crystal & space group & functional & bare conduction-electron plasma energy E$_{p}$ [eV] & lowest principal unscreened plasma frequency [eV] & lowest bulk plasmon energy [eV] & solar absorptance of an opaque sample [%] & visible light transmission (VLT) through a 10 nm film [%] & spectral width of the hyperbolic regime [eV] \\
\hline
ZrRhAu$_{2}$ & P4/nmm & DFT (r2SCAN) & 4.85 & 4.75 & 11.69 & 45 & 20 & 0.00 \\